We ran rSCAN on L12 TiCo3 (-0.75% biaxial strain in the (001) plane) (remark: doubtful) and found that its near-Fermi-level density of states (DOS, window half-width ≈ 0.2 eV) is 0.841 states/eV per atom, its average Fermi velocity is 2.803 10⁵ m/s, its spin polarisation in the vicinity of the Fermi level is -91.67 % and its largest atomic spin magnetic moment is 1.291 Bohr magnetons.
When NbAuAl (P-6m2) is calculated with HSE06, the near-Fermi-level density of states (DOS, window half-width ≈ 0.2 eV) is 0.466 states/eV per atom and the average Fermi velocity is 3.300 10⁵ m/s.
We ran WC on Cr2Tl (I4/mmm) and found that its near-Fermi-level density of states (DOS, window half-width ≈ 0.2 eV) is 0.950 states/eV per atom and its average Fermi velocity is 2.894 10⁵ m/s.
We ran PBEsol on platinum ditelluride (PtTe2) (P-3m1) (-1.6% biaxial strain in the (0001) plane) (remark: doubtful: it relaxed to a cell whose proportions differ from the given one's by over 8%) and found that its near-Fermi-level density of states (DOS, window half-width ≈ 0.2 eV) is 0.434 states/eV per atom, its average Fermi velocity is 5.893 10⁵ m/s, its strain energy is 6.895 meV per atom and its mean in-plane normal stress in the tension-positive convention is -2.711 GPa.
We ran PBEsol on HfNb2Ru3 (P4/mmm) and found that its near-Fermi-level density of states (DOS, window half-width ≈ 0.2 eV) is 1.169 states/eV per atom.
When Ag2CuAl4 (P4/mmm) is calculated with MS2, the near-Fermi-level density of states (DOS, window half-width ≈ 0.2 eV) is 0.283 states/eV per atom.
We ran HSE06 on La2CuZnAl6 (P4mm) (remark: doubtful) and found that its near-Fermi-level density of states (DOS, window half-width ≈ 0.2 eV) is 0.201 states/eV per atom.
We ran vdW-DF3-opt1 on Ga5N4 (R-3m) and found that its near-Fermi-level density of states (DOS, window half-width ≈ 0.2 eV) is 0.063 states/eV per atom.
When Rb2WOCl5 (I4mm) (+1.5% uniaxial strain along [001], other dimensions held) is calculated with BLYP, the near-Fermi-level density of states (DOS, window half-width ≈ 0.2 eV) is 0.447 states/eV per atom.
When Hf2BSe MAX phase is calculated with PBEsol, the near-Fermi-level density of states (DOS, window half-width ≈ 0.2 eV) is 0.416 states/eV per atom.
We ran optB88-vdW on Zr3InB (Pm-3m) and found that its near-Fermi-level density of states (DOS, window half-width ≈ 0.2 eV) is 0.627 states/eV per atom.
When MoW5 (C2/m) is calculated with PBEsol, the near-Fermi-level density of states (DOS, window half-width ≈ 0.2 eV) is 0.493 states/eV per atom.